harmonic transition-state theory on optB88-vdW//rev-vdW-DF2 run on reaction cod* + O* → cyclo[CCH2CH2CHCHCH2CH2CH]* + OH* on Ru(0001), cod: 1,5-cyclooctadiene (remark: the same calculation in rev-vdW-DF2 missed its lab check on barriers) finished: base-10 logarithm of the per-site forward rate constant in s⁻¹ at 200 °C and unit coverages = 0.7, base-10 logarithm of the per-site forward rate constant in s⁻¹ at 300 °C and unit coverages = 2.9, base-10 logarithm of the per-site forward rate constant in s⁻¹ at 400 °C and unit coverages = 4.5, log10 of the reverse reaction rate per site in s⁻¹ at unit coverages and 300 °C = 5.1
optB88-vdW//r2SCAN+rVV10 run on amorphous HfO2 with 6.7 OH per nm², reaction C2H5O* + H2 → EtOH + H* at a full inhibitor layer of ethanol (bound by EtOH + OH* → C2H5O* + H2O; 5.9 per nm²), 1.19 nm² cell (remark: r2SCAN+rVV10 missed its lab check on layers' densities and losses; one patch of a glass that a learned potential made; the reference surface relaxed to a lower form) finished: energy barrier with respect to the adsorbed state = 1.25 eV, ΔE‡ relative to the separated reactants = 1.11 eV, reaction energy before product desorption, relative to the separated reactants = 1.00 eV, E(separated products) − E(separated reactants) = 1.73 eV, desorption energy E_des of the gas-phase product = 0.73 eV
DFT (PBEsol) run on non-polar orthorhombic (Pbcn) HfO2 with C on 3.12% of the cation sites, stress-free, one quasi-random Hf31CO64 cell (remark: not checked against measurements) finished: shortest edge length of the pseudo-cubic unit cell = 4.887 Å, length of the middle pseudocubic axis = 5.200 Å, longest pseudocubic lattice constant = 5.726 Å
scalar-relativistic PBE0 run on isolated neutral Br–Au atom pair, most stable electronic state found within the spin-unrestricted approach (remark: unlike r2SCAN's) finished: number of excess majority-spin electrons at a distance of 0.35 Å = 2